1. gaseous SnCl3(O2CH)⁺, doublet, rearranged, cation of: trichloro(formato)tin: ωB97X-D3(BJ) Sn-Cl distance (min.) 2.230 Å, Sn-O distance (min.) 2.061 Å
2. gaseous SnCl2(OMe2), name: dichloro(dimethyl ether)tin: ωB97X-D3(BJ) smallest tin–chlorine internuclear separation (central atom to ligand) 2.381 Å, longest Sn–Cl distance from the central atom to a ligand 2.395 Å, Sn–O separation 2.358 Å, angle subtended at Sn by two Cl atoms 97 degrees, smallest Cl–Sn–O valence angle 86 degrees, maximum Cl-Sn-O angle 90 degrees
3. gaseous SnCl3(acac)⁻, doublet, anion of: (acetylacetonato)trichlorotin: ωB97X-D3(BJ) smallest tin–chlorine internuclear separation (central atom to ligand) 2.446 Å, longest Sn–Cl distance from the central atom to a ligand 2.504 Å, smallest tin–oxygen internuclear separation (central atom to ligand) 2.099 Å, longest Sn–O distance from the central atom to a ligand 2.287 Å, θ_min(Cl–Sn–Cl) 96 degrees, maximum Cl-Sn-Cl angle 167 degrees
4. gaseous SnCl3(NH2)⁻, doublet, anion of: amidotrichlorotin: ωB97X-D3(BJ) smallest tin–chlorine internuclear separation (central atom to ligand) 2.419 Å, longest Sn–Cl distance from the central atom to a ligand 2.506 Å, Sn–N separation 2.036 Å, θ_min(Cl–Sn–Cl) 100 degrees, maximum Cl-Sn-Cl angle 158 degrees, smallest Cl–Sn–N valence angle 93 degrees